According to HSE06 ΔSCF on r2SCAN+rVV10 geometries, a surface Hf atom (bonded to 6 O, and to Cl of the adsorbate; 1.4 Å below the adsorbate-free surface's top heavy atom) beside intact adsorbed TaCl5 on a-HfO$_2$ (6.7 OH/nm²) (coverage 0.84 × 10¹⁴ cm⁻²) (remark: its lab check passed, but had no case like this; one small patch, and a learned potential made the glass; a bond of the surface opens; less sure for a transition metal in a compound) has a core-level Hf 4f7/2 binding-energy shift (relative to the substrate's own line) of 0.81 eV.